First-principles data

With LDA+SOC, we obtain for C15 HfZn2 (Fd-3m) a density of states N(E) averaged over approximately E_F ± 0.2 eV of 1.158 states/eV per atom.

With LDA, we obtain for α-Bi2Pd (C2/m) (started as P-1) a density of states N(E) averaged over approximately E_F ± 0.2 eV of 0.377 states/eV per atom.

Calculations on trigonal ordered InP0.5Sb0.5 (P3m1) (on the lattice of In2AsSb) with GGA-PBEsol (remark: doubtful) yield a density of states N(E) averaged over approximately E_F ± 0.2 eV of 0.065 states/eV per atom.

Calculations on hexagonal ordered Hf0.5Ti0.5B2 (P6/mmm) with LAK yield a density of states N(E) averaged over approximately E_F ± 0.2 eV of 0.118 states/eV per atom.

With r²SCAN, we obtain for cubic Ta-Mg compound Ta3Mg (Pm-3n) a density of states N(E) averaged over approximately E_F ± 0.2 eV of 1.191 states/eV per atom.

With PBEsol+D3, we obtain for tetragonal Sr-Mg-In compound SrMg2In (P4/mmm) a density of states N(E) averaged over approximately E_F ± 0.2 eV of 0.515 states/eV per atom and a mean Fermi speed of 6.923 10⁵ m/s.

Calculations on FeNiCdZn (Pmm2) (-1.2% biaxial strain in the (001) plane) with GGA-PBE yield a density of states N(E) averaged over approximately E_F ± 0.2 eV of 0.613 states/eV per atom, a mean Fermi speed of 3.519 10⁵ m/s, a spin polarization near the Fermi level of -46.72 %, a maximum local spin moment of 2.641 μ_B, a ΔE vs. the undeformed cell of 2.444 meV atom⁻¹ and an average in-plane stress (tensile positive) of -1.987 GPa.

With GGA-PBEsol, we obtain for BaY2Zr (P-6m2) a density of states N(E) averaged over approximately E_F ± 0.2 eV of 1.354 states/eV per atom.

Calculations on rhombohedral zinc tin arsenide (R3m) with PBE+D3(BJ) (remark: doubtful) yield a density of states N(E) averaged over approximately E_F ± 0.2 eV of 0.063 states/eV per atom.

Calculations on SnReS4 (P2/m) (on the lattice of SnReSe4) with GGA-PBE yield a density of states N(E) averaged over approximately E_F ± 0.2 eV of 0.528 states/eV per atom, a spin polarization near the Fermi level of 49.28 % and a maximum local spin moment of 1.086 μ_B.

Calculations on orthorhombic Zr-Co-Ag compound Zr2CoAg (Amm2) (-1.5% biaxial strain in the (010) plane, other dimensions held) with LDA yield a density of states N(E) averaged over approximately E_F ± 0.2 eV of 0.858 states/eV per atom and a mean Fermi speed of 2.220 10⁵ m/s.

With PBE+D3(BJ), we obtain for orthorhombic GeSi3C3Sn (Pmm2) (+1.5% uniaxial strain along [100]) a density of states N(E) averaged over approximately E_F ± 0.2 eV of 0.150 states/eV per atom.

With PBE+D3, we obtain for CsCl-type lithium auride (Pm-3m) a density of states N(E) averaged over approximately E_F ± 0.2 eV of 0.265 states/eV per atom.

With WC, we obtain for GeTeSe4 (Cmmm) a density of states N(E) averaged over approximately E_F ± 0.2 eV of 0.673 states/eV per atom.

With LDA, we obtain for cubic beryllium telluride (Fm-3m) a density of states N(E) averaged over approximately E_F ± 0.2 eV of 0.297 states/eV per atom and a mean Fermi speed of 6.632 10⁵ m/s.

Calculations on TiNiAl2 (I4/mmm) with WC yield a density of states N(E) averaged over approximately E_F ± 0.2 eV of 1.059 states/eV per atom, a mean Fermi speed of 2.202 10⁵ m/s, a spin polarization near the Fermi level of 8.69 % and a maximum local spin moment of 0.562 μ_B.

With PW91, we obtain for hexagonal tantalum niobium nitride (Ta2NbN3) (P-62m) (+1.5% shear strain between [1-100] and [11-20]) a density of states N(E) averaged over approximately E_F ± 0.2 eV of 0.125 states/eV per atom.

With GGA-PBE, we obtain for hexagonal hafnium molybdenum nitride (HfMoN2) (P-6m2) (at 12 GPa) a density of states N(E) averaged over approximately E_F ± 0.2 eV of 0.267 states/eV per atom and a mean Fermi speed of 2.461 10⁵ m/s.

With GGA-PBE, we obtain for cubic triiron aluminide (Fm-3m) a density of states N(E) averaged over approximately E_F ± 0.2 eV of 1.035 states/eV per atom, a mean Fermi speed of 2.627 10⁵ m/s, a spin polarization near the Fermi level of -51.88 % and a maximum local spin moment of 2.437 μ_B. When Fe3Al (Fm-3m) is measured, the ordered moment is 2.14 μB (ordered bcc, for Fe, Fe site with eight Fe neighbours).

Calculations on rhombohedral antimony (+1.2% biaxial strain in the (0001) plane) with revPBE (remark: doubtful) yield a density of states N(E) averaged over approximately E_F ± 0.2 eV of 0.058 states/eV per atom.

Calculations on cubic iron lead tantalum selenide (FePb2TaSe6) (Fm-3m) with GGA-PBE yield a density of states N(E) averaged over approximately E_F ± 0.2 eV of 0.718 states/eV per atom, a spin polarization near the Fermi level of -32.11 % and a maximum local spin moment of 3.129 μ_B.

Calculations on rhombohedral titanium tantalum carbide (TiTaC2) (R-3m) (on the lattice of VTaC2) with GGA-PBEsol yield a density of states N(E) averaged over approximately E_F ± 0.2 eV of 0.274 states/eV per atom and a mean Fermi speed of 6.986 10⁵ m/s.

With LDA, we obtain for hexagonal TiMoS2Te2 (P-6m2) (-1.5% biaxial strain in the (0001) plane) a density of states N(E) averaged over approximately E_F ± 0.2 eV of 0.651 states/eV per atom and a maximum local spin moment of 0.000 μ_B.

Calculations on TaWMoRu (F-43m) with PW91 yield a density of states N(E) averaged over approximately E_F ± 0.2 eV of 0.771 states/eV per atom and a mean Fermi speed of 3.981 10⁵ m/s.